DFT results

compound  space group  case  method  result
ScSiSe3  R-3  -  r²SCAN+D3(BJ)  formation energy -1.2 eV per atom
trigonal LaAgZnAs$_2$  P3m1, No. 156  on the lattice of LaAgZnP2  HSE12s  calculated smallest direct gap 1.020 eV